Simulation summary

SevenNet-0 (machine-learned potential) predicts that a Ga-for-Ge substitution (Ga_Ge) in AgScGe in P6̄m2 (1 in 12) (remark: doubtful: it relaxed to a cell whose proportions differ from the given one's by over 8%) has a substitution energy of 0.3 eV.
GGA-PBEsol gives a Pt-for-Ag substitution (Pt_Ag) (site 6 of 6) in CuAg₂ in P3m1 (1 in 24) a substitution energy of -0.3 eV.
r2SCAN+D3(BJ)+SOC predicts that a Sb-for-Te substitution (Sb_Te) in GaHg₂CuTe₄ in I4̄2m (1 in 16) (remark: doubtful: it includes the strain energy of another functional's geometry) has a substitution energy of 0.7 eV.
HSE06 gives a K-for-Ba substitution (K_Ba) in LaBaF₅ in C2/c (1 in 6) (remark: doubtful: it includes the strain energy of another functional's geometry) a substitution energy of 8.2 eV.
PET-OMat-S (machine-learned potential) gives a Cu-for-Cd substitution (Cu_Cd) in wurtz-stannite CdAg₂SiS₄ (1 in 4) a substitution energy of 1.0 eV.
r2SCAN+SOC gives an In-for-Si substitution (In_Si) in Sc₆SiS₅ in C2/m (1 in 4) (remark: doubtful: it includes the strain energy of another functional's geometry) a substitution energy of 1.9 eV.
r2SCAN+SOC gives a Pb-for-Al substitution (Pb_Al) in Al₂Co in P4/mmm (1 in 16) (remark: doubtful: it includes the strain energy of another functional's geometry) a substitution energy of 2.2 eV.
mBEEF predicts that a vanadium-for-Nb substitution in 1T-NbS₂ in P3̄m1 (1 in 9) (remark: doubtful: it includes the strain energy of another functional's geometry) has a substitution energy of -0.1 eV.